Calculated properties

formula & symmetry & system & functional & remark & result \\
\hline
TaPt3Se8 & P2/m & +2.4% biaxial strain in the (100) plane & DFT (r2SCAN) & doubtful: the average over energy may be far from the value at the Fermi level itself, and can even change the other way & density of states N(E) averaged over approximately E$_F$ ± 0.4 eV 0.352 states/eV per atom \\
Al$_2$Se$_2$Te & R3m & - & rev-vdW-DF2 & - & mean atomic volume 24 Å³ per atom \\
GaGeV$_6$ & Pm$\bar{3}$ & - & DFT (PBE) & - & calculated band gap 0.0 eV \\
Hf3Co4Ni2Si6 & Fmmm & - & DFT (PBE) & - & calculated band gap 0.0 eV \\
Ge$_5$Se$_7$Sn$_3$Te & Pm & - & TASK & - & m$_e$* 0.24 m0 \\
α-zinc sulfate & - & uniaxial strain ∥ [010]: +1.6%, transverse dimensions constant & HSE06@PBE & - & calculated minimum direct energy gap 6.186 eV \\
AuLiP$_2$Y & Pmmm & - & PET-OMAD-S (machine-learned potential) & - & K$_0$ 94 GPa \\
O$_6$Si$_2$Sn & C2 & - & GW (G0W0 from PBE) & - & calculated minimum direct energy gap 6.345 eV \\